DFT results

According to r2SCAN, V₂CrPd₉ (P4/mmm) has a mean Bader charge on vanadium atoms of 1.28 e, a mean Bader charge on chromium atoms of 0.98 e and a mean Bader charge on palladium atoms of -0.39 e.

According to r2SCAN, wurtzite BeTe has a mean Bader charge on beryllium atoms of 1.55 e and a mean Bader charge on tellurium atoms of -1.55 e.

At the r2SCAN level, Ti₃Mn (P4/mmm) shows a mean Bader charge on titanium atoms of 0.52 e and a mean Bader charge on manganese atoms of -1.55 e.

According to r2SCAN, PtGa₂Al₆ (Immm) has a mean Bader charge on platinum atoms of -4.57 e, a mean Bader charge on gallium atoms of -2.55 e and a mean Bader charge on aluminum atoms of 1.61 e.

According to r2SCAN+rVV10, C₁₅H₁₅ClCuN₃ (Cmc2₁) has a mean Bader charge on nitrogen atoms of -1.32 e, a mean Bader charge on hydrogen atoms of 0.09 e, a mean Bader charge on copper atoms of 0.75 e, a mean Bader charge on carbon atoms of 0.18 e and a mean Bader charge on chlorine atoms of -0.75 e.

According to r2SCAN, U₂Ga₃Al (P6₃/mmc) has a mean Bader charge on uranium atoms of 0.89 e, a mean Bader charge on gallium atoms of -0.91 e and a mean Bader charge on aluminum atoms of 0.94 e.

According to r2SCAN, YNi₄Pt₈ (I4/mmm) has a mean Bader charge on yttrium atoms of 1.93 e, a mean Bader charge on nickel atoms of 0.36 e and a mean Bader charge on platinum atoms of -0.42 e.

At the r2SCAN+rVV10 level, C₁₁H₁₀CdN₂O₅ (P1̄) shows a mean Bader charge on nitrogen atoms of -1.34 e, a mean Bader charge on hydrogen atoms of 0.25 e, a mean Bader charge on cadmium atoms of 1.37 e, a mean Bader charge on carbon atoms of 0.47 e and a mean Bader charge on oxygen atoms of -1.26 e.